Simulation summary

crystal  case  theory  remark  Maxwellian EII rate coefficient at kT_e = 2 eV [m³/s]  Maxwellian EII rate coefficient at kT_e = 3 eV [m³/s]  Maxwellian EII rate coefficient at kT_e = 5 eV [m³/s]  Maxwellian EII rate coefficient at kT_e = 10 eV [m³/s]
gaseous MoCl2  name: molybdenum dichloride  binary-encounter-Bethe (BEB) theory on G0W0 levels//ωB97X-D3(BJ)  not checked against measurements  4.6e-16  3.5e-15  2.1e-14  1e-13